Calculated properties

transition-state theory on r2SCAN+rVV10 run on borosilicate glass with four B to 15 Si (modelled as Si30B8O72), reaction B-O + HF → B-F + H-O of one molecule with one B-O bond, at one 1.36 Å bond picked as typical, with the attacked B bonded to 3 O, and the leaving O to 1 B and 1 Si at an angle of 125° to the bond (remark: not checked against measurements; the glass is a bond-switching model; the attacked bond doesn't fully break; no tunnelling or back reaction) finished: lg A at 25 °C (prefactor A in s⁻¹, incl. ZPVE contribution) = 13.1, decadic logarithm of the rate coefficient in s⁻¹ for a molecule in the site neighbouring the bond at 400 °C = 4.2, common logarithm of the rate per bond in s⁻¹ at sorption equilibrium with 1 bar of gas at 400 °C = 0.7, lg A at 400 °C (prefactor A in s⁻¹, incl. ZPVE contribution) = 12.3, decadic logarithm of the rate coefficient in s⁻¹ for a molecule in the site neighbouring the bond at 900 °C = 7.3, common logarithm of the rate per bond in s⁻¹ at sorption equilibrium with 1 bar of gas at 900 °C = 2.8